amorphous In-Ga mixed oxide with a molar In-to-Ga ratio of 1:2, O atom (bonded to 3 Ga at 1.85 to 1.90 Å), quenched structure 3, no defects by r2SCAN (remark: such values missed their lab check; a learned potential made the glass) -> electric quadrupole coupling constant C_Q of the O-17 nucleus 5.79 MHz, quadrupole asymmetry parameter η 0.58
bare Ru(0001) surface, band of the W-F stretch of F bonded to W (one mode per cell) at the reacting site after the step WF6 → WF5* + F*, A_cell = 1.0 nm² by rev-vdW-DF2 (remark: not checked against measurements; the product may have lower forms) -> IR intensity per cell from the dynamic dipole normal to the surface 49 km/mol